{"formula": "antipolar orthorhombic (Pbca) HfO2 with Ba on 3.12% of the cation sites and Ta on 6.25% of the cation sites", "case": "stress-free, one quasi-random Hf29Ta2BaO64 cell", "xc": "r2SCAN+rVV10", "mean Bader charge of Ta [e]": 3.04, "mean Bader charge of Hf [e]": 2.73, "mean Bader charge of Ba [e]": 1.54, "mean Bader charge of O [e]": -1.35}
{"formula": "tetragonal (P42/nmc) Hf0.5Zr0.5O2 co-doped with 3.12 at.% Mg and 6.25 at.% Ta (cation basis)", "case": "cell and ions relaxed to zero stress, single Zr15Hf14Ta2MgO64 SQS cell", "xc": "r2SCAN+rVV10", "remark": "the tetragonal cell is distorted, and is tetragonal only on average", "mean Bader charge of Ta [e]": 3.03, "mean Bader charge of Hf [e]": 2.74, "mean Bader charge of Zr [e]": 2.70, "mean Bader charge of Mg [e]": 1.77, "mean Bader charge of O [e]": -1.35}